r2SCAN gives LaBiAs [P4/nmm] a ρ of 8.01 g/cc, an energy above the convex hull of competing phases of 241 meV/atom, a cohesive energy of 4.01 eV per atom and a DOS at EF of 0.82 per eV per atom. r²SCAN+rVV10 gives BiCuOTe [P4/nmm] a ρ of 8.99 g/cc, an energy above the convex hull of competing phases of 23 meV/atom and a cohesive energy of 3.65 eV per atom.